Calculated properties

Within RPBE, W diffusion along the coincidence interface of Rh(111) with Si-terminated 3C-SiC(111) (matched at 4:3 surface cells, rotated by 30°, SiC strained by 0.7% and 0.7%) (remark: the same calculation in r2SCAN missed its lab check; an idealized interface) is found to have a W_Rh–V_Rh pair migration barrier along [-101] of 2.25 eV and a W_Rh–V_Rh pair migration barrier along [1-21] of 2.25 eV.